Simulation summary

When Ar (Pm-3n) (under an applied pressure of 6 GPa) is calculated with HSE06+BSE, the refractive index at 589 nm including excitonic effects is 1.575. When Ar (solid, Fm-3m) at ambient pressure is measured, the refractive index is 1.291 (at 589 nm, 20 K). When In4PSb3 (P3m1) is calculated with HSE06, the density of states within about 0.2 eV of the Fermi energy is 0.025 states/eV per atom, the Voigt–Reuss–Hill shear modulus is 24.58 GPa, the Young's modulus E in the Hill approximation is 62.99 GPa, the elastic stiffness constant C11 is 82.20 GPa, the elastic stiffness constant C12 is 33.67 GPa and the elastic stiffness constant C13 is 25.49 GPa. We ran r2SCAN on Ba4InGa5Si2 (Imm2) and found that its average volume per atom is 29 Å³/atom. When CsHS (P21/m) (under biaxial strain of -1% in the (010) plane) is calculated with HLE17, the calculated E_gap is 4.5 eV.